Computed values

RhCu2In intermetallic (I-4m2), Cu_Rh^0, 32-atom cell by DFT-HSE06 -> N(E) within ~0.4 eV of EF 0.279 states/eV per atom
Ni2Cu3Al3 (P-62m) by DFT-HSE06 -> N(E) within ~0.4 eV of EF 0.218 states/eV per atom